When KLi2SeCl (I4mm, No. 107) is calculated with LAK, the m_h* (harmonic average over directions) is 1.639 m0.
We ran HSE12s on SrSnHgO2Br2 (Cm) (on the lattice of SrSnHgO2Cl2) and found that its calculated energy band gap is 3.11 eV.
When TlScF6 (R-3, No. 148) (at p = 15 GPa) is calculated with LDA (remark: doubtful: it relaxed to a cell whose proportions differ from the given one's by over 8%; without LO-TO splitting), the top zone-centre optical mode is 610 1/cm.
We ran PET-OMat-S (machine-learned potential) on LaIrNi (P-6m2, No. 187) and found that its bulk modulus B is 110 GPa.
We ran PET-OMAD-S+D3(BJ) (machine-learned potential) on ZrSn2S2Se4 (C2/m, No. 12) and found that its isotropic shear modulus μ (Hill approximation) is 23.57 GPa, its Young's modulus E in the Hill approximation is 59.52 GPa and its ν (Hill average) is 0.263.
We ran PBEsol on YIr (P63/mmc, No. 194) and found that its electrical resistivity at 300 K is 47.6 μΩ-cm.
When MgLa2 (Cmcm, No. 63) (-1% isotropic strain within the (001) plane) is calculated with HSE06, the calculated energy band gap is 0.00 eV.
When InGa2 (I41/amd) is calculated with r2SCAN, the electronic density of states near the Fermi level (within about 0.4 eV) is 0.412 states/eV per atom.
We ran r2SCAN on LiSc2In (Cmcm, No. 63) (remark: doubtful) and found that its electrical resistivity at 300 K is 66.1 μΩ-cm.
When ZrSn2O6 (P-31m, No. 162) is calculated with PET-MAD-S 1.6 (machine-learned potential), the isotropic shear modulus μ (Hill approximation) is 99.34 GPa, the Young's modulus E in the Hill approximation is 255.0 GPa, the elastic stiffness c11 is 350.7 GPa, the elastic stiffness c12 is 163.4 GPa, the elastic stiffness c13 is 141.9 GPa and the elastic stiffness c33 is 226.0 GPa.
We ran HSE06 on Ni4SnSiO8 (F-43m, No. 216) (at p = 4 GPa) and found that its total magnetic moment per atom is 0.57 μ_B/atom.
We ran rev-vdW-DF2 on Rb4Li2BiSb (Amm2, No. 38) (+1.5% [001] uniaxial strain) and found that its ΔE vs. the undeformed cell is 0.471 meV/atom and its σ (uniaxial, tension positive) is 0.243 GPa.
We ran PBEsol on AgCdICl2 (Cm, No. 8) (remark: doubtful: the cell and its end members may not have kept one structure) and found that its mixing enthalpy with respect to C2/m AgCdCl3 and C2/m AgCdI3 is -0.050 meV/atom.
When gamma-TiCu (P4/nmm, No. 129) (+2.4% isotropic strain within the (100) plane) is calculated with PBEsol, the electronic density of states near the Fermi level (within about 0.2 eV) is 0.614 states/eV per atom, the average Fermi velocity is 3.923 10⁵ m/s, the ΔE vs. the undeformed cell is 8.425 meV/atom and the avg. in-plane stress (+ = tension) is 3.939 GPa.
When Sn2AsS (R-3m) is calculated with LDA, the electronic density of states near the Fermi level (within about 0.2 eV) is 0.511 states/eV per atom.
We ran r2SCAN on BaCu4P2 (Cmmm, No. 65) (remark: without LO-TO splitting) and found that its top zone-centre optical mode is 340 1/cm.
We ran rev-vdW-DF2 on Li4SrSb2 (R-3m) (+4.5% shear strain between [1-100] and [0001]) and found that its calculated energy band gap is 0.43 eV.
When Ti3Zr3Au2 (R32, No. 155) is calculated with rev-vdW-DF2 (remark: doubtful: it includes the strain energy of another functional's geometry), the ΔH_f is -0.39 eV/atom.
We ran HSE06 on MoPd4 (I4/m) (+2% biaxial strain in the (001) plane) and found that its atomic volume is 14.9 Å³ per atom.
When Cd2Hg2ZnTe5 (Cm) is calculated with r2SCAN (remark: without LO-TO splitting), the top zone-centre optical mode is 170 1/cm.
When MgSe (R3m) is calculated with PBEsol, the calculated energy band gap is 2.52 eV. Experimentally, MgSe (zinc blende, F-43m) has a band gap of 4.05 eV (300 K).
When CaLaCdCu (F-43m, No. 216) is calculated with LDA, the atomic volume is 24.1 Å³ per atom.
When ScZrRuPt (F-43m, No. 216) (+2% equibiaxial strain in (001), other strain components zero) is calculated with r2SCAN (remark: without LO-TO splitting), the top zone-centre optical mode is 238 1/cm.
When Mg2AgAlS4 (I-42m) is calculated with v2-sregTM, the calculated energy band gap is 2.63 eV.
When Rb2InBiBr6 (R3, No. 146) is calculated with r2SCAN+SOC (remark: doubtful: it includes the strain energy of another functional's geometry), the ΔH_f is -1.38 eV/atom.
When Cs2NaAlCl6 (Fm-3m, No. 225) is calculated with PET-OMAD-S (machine-learned potential), the atomic volume is 26.6 Å³ per atom.
When LiYSe2 (P3m1, No. 156) is calculated with r2SCAN, the effective mass of electrons is 0.81 m0.
When Pb2CdI6 (P-31m, No. 162) (-0.75% isotropic strain within the (0001) plane) is calculated with LDA, the atomic volume is 37.5 Å³ per atom.
When Ba2SrGa2O6 (C2/m, No. 12) is calculated with PBEsol (remark: doubtful), the m_h* (harmonic average over directions) is 1.402 m0.
We ran PET-OMAD-S (machine-learned potential) on NbW7 (P4/mmm, No. 123) and found that its atomic volume is 15.9 Å³ per atom.
We ran evGW@r2SCAN on ScSeF (C2/m, No. 12) (+0.75% isotropic strain within the (001) plane) and found that its calculated direct band gap is 4.081 eV.
When HfAuCl6 (P-1, No. 2) is calculated with r2SCAN+D3(BJ), the atomic volume is 24.9 Å³ per atom.